Computed values

| compound | symmetry | case | method | remark | result |
|---|---|---|---|---|---|
| Ni₃Ta₃Ge₂Si | P6̄ | - | GGA-PBE | doubtful: it includes the strain energy of another functional's geometry | formation energy -0.42 eV/atom |
| lead vanadium nitride PbVN₂ | R3̄m | - | r²SCAN | - | ⟨vF⟩ 5.008 10⁵ m/s |
| TiAg | Pm-3m | on the lattice of LuAg | MACE-MPA-0 (machine-learned potential) | - | B0 21 GPa |
| GeHfO₄ | P2₁/c | - | r²SCAN | - | isotropic aggregate VS 3.861 km s⁻¹; Debye temperature from elastic constants 578.3 K |
| gamma-CuBr | - | biaxially strained by +3% in the (001) plane, cell otherwise fixed | GFN1-xTB (tight binding) | - | lowest ω_opt(Γ) (< 0 if imaginary) 147.4 cm-1 |
| Sr-Tl compound SrTl | Pm3̄m | using the SrCd cell parameters | r²SCAN | - | density of states N(E) averaged over approximately EF ± 0.2 eV 0.534 states/eV per atom; ⟨vF⟩ 8.476 10⁵ m/s |
| Sr2PtO2S2 | I4/mmm | - | GGA-PBE | - | computed band gap 0.00 eV |
| sodium osmium selenide Na₂OsSe₄ | P6̄2m | - | SevenNet-l3i5 (machine-learned potential) | - | formation energy -0.39 eV/atom |
| Sn4S7Se | Pm | +1.5% uniaxial strain along [100] | SevenNet-l3i5+D3(BJ) (machine-learned potential) | - | strain energy 1.482 meV/atom; uniaxial stress (tension positive) 1.345 GPa |
| Ti2PdPt | Pmm2 | - | MACE-MPA-0 (machine-learned potential) | - | lowest ω_opt(Γ) (< 0 if imaginary) 73.76 cm-1 |
| cesium lithium zinc fluoride CsLiZnF₄ | P4/mmm | under an applied pressure of 4 GPa | PET-OMAD-S (machine-learned potential) | - | mean atomic volume 14.7 Å3/atom |
| Ti3CrCN3 | Cm | -3% uniaxial strain along [001], other dimensions held | GGA-PBEsol | - | density of states N(E) averaged over approximately EF ± 0.2 eV 0.266 states/eV per atom; spin polarization around the Fermi energy -46.67 %; largest local magnetic moment (spin contribution) 1.464 μ_B; strain energy 15.03 meV/atom; uniaxial stress (tension positive) -18.13 GPa |